First-principles data

According to PBE, monoclinic GeSi$_{2}$ (C2/c) ((001) plane strained biaxially by -3.6%) (remark: doubtful: the gap is so narrow that the bands may be inverted) has a direction-averaged hole mass m$_{h}$ (harmonic mean) of 0.221 mₑ.

At the PBE level, cubic SrHfO3 (Pm-3m) (at 9 GPa) (remark: doubtful) shows a direction-averaged hole mass m$_{h}$ (harmonic mean) of 1.206 mₑ.

According to PBE+D3(BJ), SnZnO2 (P4mm) has an average volume per atom of 16.8 Å^3/atom.

At the GLLB-SC level, alpha-MoTe$_{2}$ ((0001) plane strained biaxially by +1.5%) (remark: doubtful) shows a m$_{e}$* of 0.54 mₑ.

According to LDA, tetragonal CuCo$_{7}$ (P4/mmm) ((001) plane strained biaxially by -1.5%) has a magnetization M of 1.38 μB/atom.

At the PET-OMat-S (machine-learned potential) level, Fe2Pt3PdNi2 (Pmm2) shows an average volume per atom of 13.6 Å^3/atom.

According to PET-OMAD-S (machine-learned potential), monoclinic NbAs$_{2}$ (C2/m) has a formation enthalpy of -0.58 eV atom⁻¹.

At the PBE level, monoclinic Nb$_{2}$MoGeSi$_{5}$ (Cm) shows a mean density of states in a window of roughly ±0.2 eV centred on E$_{F}$ of 0.273 states/eV per atom.

According to PBE+U, tetragonal Ni$_{2}$PO$_{5}$ (I4$_{1}$/amd) has a magnetization M of 0.38 μB/atom.

At the PET-OMat-S (machine-learned potential) level, Fe5Co3Pd2 (P4/mmm) shows a G$_{VRH}$ of 65.58 GPa, a polycrystalline Young's modulus (Hill) of 174.5 GPa, an elastic constant C$_{11}$ of 231.5 GPa, an elastic constant C$_{12}$ of 120.4 GPa, an elastic constant C$_{13}$ of 153.2 GPa and an elastic constant C$_{33}$ of 236.0 GPa.

According to LDA, InLiO (P4/mmm) has a formation enthalpy of -1.36 eV atom⁻¹.

According to vdW-DF, monoclinic SnHgSeTe (Pm) (remark: doubtful: the k-mesh, or the interpolation on it, may be too coarse) has a mean density of states in a window of roughly ±0.2 eV centred on E$_{F}$ of 0.361 states/eV per atom.